Simulation summary

Q: What does DFT (r2SCAN) give for Y6AgAl2 [Immm]?
A: The magnetic moment is 0.09 μB/atom.

Q: What does DFT (r2SCAN) give for Ce2NiIr [P21/m]?
A: The magnetic moment is 0.20 μB/atom.